Task: estimate the HSE06 on r²SCAN geometries result for an O atom (bonded to 1 In and 2 Ga; 2.78 Å from the defect) at an O vacancy holding one H (charge +1; as H on metal; the missing O was bonded to 2 Ga and 1 Zn; nearest metals Ga at 1.7 Å, Ga at 1.9 Å, Zn at 2.3 Å, Ga at 3.6 Å and In at 3.8 Å) in low-density amorphous structure of InGaZnO$_4$ at 4.75 grams per cubic centimetre (remark: such values missed their lab check; a learned potential made the glass).
Answer: ¹⁷O quadrupolar coupling constant C_Q 5.86 MHz

Task: estimate the r²SCAN+rVV10 result for a slab model of the tetragonal HfO$_2$ (110) surface (P42/nmc, free-standing, 6 cation layers) (indexing cell 3.6 Å × 3.6 Å × 5.2 Å, NH$_3$ uptake of 2 per 26 Å² per side) (remark: not checked against measurements; the film left that phase as it relaxed, and what it became depends on the search; the phase may yet survive in DFT; sensitive to the arrangement of H).
Answer: magnitude of the vacuum-level step across the film 0.00 eV

Q: What does r²SCAN+rVV10 give for the reaction Si-O + H2O → Si-OH + H-O of one molecule with one Si-O bond in amorphous SiO$_2$ network (at the top of the reaction barrier for one typical 1.62 Å bond, first shell of attacked Si: 4 O, of departing O: 2 Si, starting angle at O 128°) (remark: a learned potential made the glass)?
A: The Bader charge on the attacked Si atom is 3.26 e, the Bader effective charge of the departing O atom is -1.54 e, the net atomic charge of the molecule's O from Bader analysis is -1.39 e and the partial charge (Bader) on the transferred H is 0.65 e.

Q: What does HSE06 on r²SCAN+rVV10 geometries give for the polar o-phase of ZrO$_2$ (Pca2₁) (lattice-matched to the polar phase's (001) plane under +3% biaxial strain, in its own preferred orientation by energy) (remark: not checked against measurements)?
A: The highest occupied level relative to that of the polar Pca2_1 film, aligned at the anions is -0.02 eV and the E$_{CBM}$ − E$_{CBM}$(polar Pca21 film), aligned at the anions is -0.19 eV.